HfO$_{2}$($\bar{1}$11) (monoclinic, hydroxylated, 2.3 terminal OH nm⁻² + 2.3 bridging OH nm⁻²), surface Hf atom (bonded to 6 O, and to O of the adsorbate; 1.9 Å below the adsorbate-free surface's top heavy atom) beside intact adsorbed N2O, surface coverage 0.76 nm⁻² by HSE06 ΔSCF on r2SCAN+rVV10 geometries (remark: its lab check passed, but had no case like this; its calibration, in a metal, may not carry over; less sure for a transition metal in a compound) → hafnium 4f7/2 ionisation energy referred to the adsorbate-free surface's vacuum level after calibration against a single measured line 21.53 eV
amorphous SiO2 with 4.1 OH per nm², Hf atom (in C5H5Hf; bonded to 5 C, and to 3 O of the surface) of the adsorbed product of the step O-H* + (O)2Hf(C5H5)(NMe2)* → (O)3Hf(C5H5)* + HNMe2 (earlier: HfCp(NMe2)3 binds at O-H and loses NMe2 as HNMe2, then the grafted group loses NMe2 as HNMe2 to another O-H), coverage 0.69 per nm² by PBEsol ΔSCF on r2SCAN+rVV10 geometries (remark: its lab check passed, but had no case like this; one small patch, and a learned potential made the glass; the surface is metastable, as it has a lower form; its calibration, in a metal, may not carry over; the product may have lower forms; less sure for a transition metal in a compound) → hafnium 4f7/2 ionisation energy referred to the adsorbate-free surface's vacuum level after calibration against a single measured line 22.42 eV